Ir3MgSi7 (space group #167), V_Ir^{×} defect, Ir-rich by r²SCAN => defect formation energy 3.97 eV